Calculated properties

Crystal & Symmetry & Case & Functional & Remark & Defect formation enthalpy ΔH$_{f}$ [eV] \\
\hline
Ba3ZrTi2O9 & P-3m1 & neutral F interstitial, 30-atom cell, from the pure elements & r2SCAN & doubtful & 1.89 \\
BiF$_{2}$O$_{2}$Y & No. 115 & neutral Y vacancy (V$_{\mathrm{Y}}$), 24-atom supercell, elemental reference states & r2SCAN & - & 10.94 \\
Au$_{3}$Zn$_{13}$ & No. 38 & neutral N at an interstitial site (N$_{\mathrm{i}}$), 32-atom host supercell, Zn-rich regime & HSE06 & doubtful: it includes the strain energy of another functional's geometry & 1.52 \\
CdGeLi$_{2}$S$_{4}$ & No. 31 & neutral Li on the Ge site (Li$_{\mathrm{Ge}}$), 32-atom supercell, elemental reference states & r2SCAN & - & 3.32 \\